First-principles data

We ran DFT (r2SCAN) on orthorhombic MoTa2CN2 (Amm2, #38) and found that its r2SCAN resistivity of a square wire of width 8 nm at 300 K is 61.5 μΩ-cm.
When MgHf3B8 (P6/mmm) is calculated with DFT (r2SCAN), the r2SCAN resistivity of a square wire of width 8 nm at 300 K is 32.5 μΩ-cm.
We ran DFT (r2SCAN) on tetragonal Zr6N5 (P4/mmm, #123) and found that its r2SCAN resistivity of a square wire of width 8 nm at 300 K is 62.0 μΩ-cm.
When rhombohedral Ir3OsTi3HfSb4 (R3m, #160) is calculated with DFT (r2SCAN), the r2SCAN resistivity of a square wire of width 8 nm at 300 K is 97.3 μΩ-cm.
When rhombohedral SnGaIn6O12 (R-3, #148) is calculated with DFT (r2SCAN), the r2SCAN resistivity of a square wire of width 8 nm at 300 K is 74.8 μΩ-cm.
When Ti4SnC3 (P63/mmc) is calculated with DFT (r2SCAN), the r2SCAN resistivity of a square wire of width 8 nm at 300 K is 35.6 μΩ-cm.
We ran DFT (r2SCAN) on tetragonal Ni2Sm3B2N3 (I4/mmm, #139) and found that its r2SCAN resistivity of a square wire of width 8 nm at 300 K is 44.6 μΩ-cm.
We ran DFT (r2SCAN) on tetragonal SnP and found that its r2SCAN resistivity of a square wire of width 8 nm at 300 K is 17.1 μΩ-cm.